First-principles data

compound; symmetry; method; result
Ag4TeSe5; I4/m; r²SCAN; "zz component of the Ag electric-field-gradient tensor in its principal axis system 1.35 ×10²¹ V/m²; EFG asymmetry parameter η at the Ag site 0.94; zz component of the Te electric-field-gradient tensor in its principal axis system -16.6 ×10²¹ V/m²; EFG asymmetry parameter η at the Te site 0.00"
MgTaNbO6; P21212; r²SCAN; "zz component of the Ta electric-field-gradient tensor in its principal axis system 16.6 ×10²¹ V/m²; EFG asymmetry parameter η at the Ta site 0.45; Ta NQCC (absolute value) 1274 MHz; highest Ta NQR frequency 267 MHz; zz component of the Nb electric-field-gradient tensor in its principal axis system 7.20 ×10²¹ V/m²; EFG asymmetry parameter η at the Nb site 0.32"
Pd9AuSn2; P4/mmm; r²SCAN; "zz component of the Sn electric-field-gradient tensor in its principal axis system -2.07 ×10²¹ V/m²; EFG asymmetry parameter η at the Sn site 0.00"
Ca2Pd4AgGa3; P-4m2; r²SCAN; "zz component of the Ca electric-field-gradient tensor in its principal axis system 1.45 ×10²¹ V/m²; EFG asymmetry parameter η at the Ca site 0.28; Ca NQCC (absolute value) 1.44 MHz; highest Ca NQR frequency 0.305 MHz; zz component of the Ag electric-field-gradient tensor in its principal axis system 0.21 ×10²¹ V/m²; EFG asymmetry parameter η at the Ag site 0.00"
Ni2Rh2AsP; P4mm; r²SCAN; "zz component of the Ni electric-field-gradient tensor in its principal axis system -1.49 ×10²¹ V/m²; EFG asymmetry parameter η at the Ni site 0.50; Ni NQCC (absolute value) 5.83 MHz; highest Ni NQR frequency 3.03 MHz; zz component of the As electric-field-gradient tensor in its principal axis system -4.31 ×10²¹ V/m²; EFG asymmetry parameter η at the As site 0.00"
TiP2S8Cl2; P21/c; r²SCAN+rVV10; "zz component of the Ti electric-field-gradient tensor in its principal axis system 2.85 ×10²¹ V/m²; EFG asymmetry parameter η at the Ti site 0.66; Ti NQCC (absolute value) 17.0 MHz; highest Ti NQR frequency 3.47 MHz"
Pb2PtBr8; C2/m; r²SCAN+rVV10; "zz component of the Pb electric-field-gradient tensor in its principal axis system 28.8 ×10²¹ V/m²; EFG asymmetry parameter η at the Pb site 0.71"
Y2RuPt3Ga4; P-4m2; r²SCAN; "zz component of the Y electric-field-gradient tensor in its principal axis system 1.43 ×10²¹ V/m²; EFG asymmetry parameter η at the Y site 0.76; zz component of the Ru electric-field-gradient tensor in its principal axis system 6.62 ×10²¹ V/m²; EFG asymmetry parameter η at the Ru site 0.00; Ru NQCC (absolute value) 73.6 MHz; highest Ru NQR frequency 22.1 MHz"
Pd14SnTe; P4/mmm; r²SCAN; "zz component of the Sn electric-field-gradient tensor in its principal axis system -3.57 ×10²¹ V/m²; EFG asymmetry parameter η at the Sn site 0.00; zz component of the Te electric-field-gradient tensor in its principal axis system -4.77 ×10²¹ V/m²; EFG asymmetry parameter η at the Te site 0.00"
La2Mn3IrSi4; P-4m2; r²SCAN; "zz component of the La electric-field-gradient tensor in its principal axis system -2.60 ×10²¹ V/m²; EFG asymmetry parameter η at the La site 0.85; La NQCC (absolute value) 12.9 MHz; highest La NQR frequency 2.56 MHz"
Rh3Bi; Pm-3m; r²SCAN; "zz component of the Rh electric-field-gradient tensor in its principal axis system -4.85 ×10²¹ V/m²; EFG asymmetry parameter η at the Rh site 0.00; zz component of the Bi electric-field-gradient tensor in its principal axis system 0.00 ×10²¹ V/m²"
TiPt9Ga2; P4/mmm; r²SCAN; "zz component of the Ti electric-field-gradient tensor in its principal axis system 0.32 ×10²¹ V/m²; EFG asymmetry parameter η at the Ti site 0.00; Ti NQCC (absolute value) 1.89 MHz; highest Ti NQR frequency 0.405 MHz; zz component of the Ga electric-field-gradient tensor in its principal axis system 0.45 ×10²¹ V/m²; EFG asymmetry parameter η at the Ga site 0.00"